Calculated properties

* Ag, (001) slab, 6.1 Å thin film: PBEsol mean distance to the nearest neighbour 2.845 Å, distance between the film's outermost nuclei 3.995 Å, shortest distance between two atoms 2.845 Å
* NiIrGeSi [Pmm2]: r²SCAN (remark: doubtful: the cell and its end members may not have kept one structure) energy of mixing from Ni2GeSi and Ir2GeSi in the Pmm2 structure -34.73 meV/atom
* WSiC2 [R3m], neutral C vacancy (3-fold site), 28-atom cell: LAK density of states within about 0.4 eV of the Fermi level 0.282 states/eV per atom
* Hf1 Pt1 Si1 [Pnma], (001) slab, 11.2 Å thin film: r2SCAN+D3(BJ)-ATM work function 4.13 eV
* Mg1 S1 Se1 Sn1 [R3m]: LDA volume 21.6 Å³ per atom
* rock-salt TiN [Fm-3m], neutral O interstitial, 32-atom cell: PBE density of states within about 0.4 eV of the Fermi level 0.430 states/eV per atom
* S1 Sb2 Se1 Te1 [P2/m], 2D slab, 1-layer slab: LDA ionization potential 5.68 eV
* Al1 Ga4 In1 N6 [Cm], (010) slab, 4.9 Å thin film: r²SCAN electron affinity 4.30 eV
* zircon (ZrSiO4), (100) slab, 9.9 Å thin film: PBEsol theoretical band gap 4.25 eV [experimental value: bulk ZrSiO4 (body-centred tetragonal, I41/amd): band gap 6.5 eV (approximate experimental value)]
* TiNbC2 [R-3m], N substituting for C, 1 in 14: r²SCAN lattice constant a 3.116 Å, lattice constant c 15.25 Å, mean distance from the doped site to its 6 nearest neighbours 2.217 Å, change in volume per atom -0.368 %
* Au2 Ga2 In1 [P6_3/mmc]: r²SCAN volume 20.2 Å³ per atom
* Bi1 Cu1 O1 Te1 [P4/nmm], (100) slab, 4.1 Å thin film: PBE surface energy 0.24 J/m²